With r2SCAN, we obtain for tetragonal SrAgMnAs2 (I-4m2, #119) a magnetization M of 0.80 μB per atom.
Calculations on rhombohedral BiNiO3 (R3c, #161) with PBEsol yield a unit-cell edge length a of 5.424 Å, a unit-cell edge length c of 13.07 Å, a density of 9.442 g/cc and a nearest-neighbor distance averaged over all atoms of 2.021 Å.